DFT results

Compound  Method  Remark  Minimum W(ads)-W(surf) bond distance [Å]  Minimum bond length from adsorbed-species chlorine to surface tungsten [Å]  Minimum bond length from adsorbed-species oxygen to surface tungsten [Å]  Length of the W–C bond in the adsorbed state [Å]  C–C bond length in the adsorbate [Å]  Length of the W–Cl bond in the adsorbed state [Å]
WO<sub>2</sub>(C<sub>2</sub>H<sub>5</sub>)Cl on W(110)  rev-vdW-DF2  some starts fell apart, so it may be short-lived  2.59  2.48  1.93  2.14  1.54  2.60